DFT results

Calculations on Zn_Hf defect near the interface between amorphous HfO$_2$ and the amorphous InGaZn$_4$O$_7$ beneath it (1.0 Å into the amorphous HfO2 from interface 2, at a site bonded to 7 O) with TASK (remark: one site in one model; involves a charge at which the stack's own anions bond to each other; not converged with the cell's size; the same calculation in HSE06 missed its lab check) yield a (0/-2) charge transition level above the a-InGaZn$_4$O$_7$ VBM of 0.74 eV.
With HISS, we obtain for near-interface N_O plus H in an a-Al$_2$O$_3$/a-InGaZn$_4$O$_7$ stack (2.2 Å into the amorphous InGaZn4O7 from interface 1) (remark: one site in one model; a metastable level in HSE06; the passivant doesn't stay bonded at the defect; its depth differs with its charge; the same calculation in HSE06 missed its lab check) a (+1/0) charge transition level above the a-InGaZn$_4$O$_7$ VBM of 1.80 eV.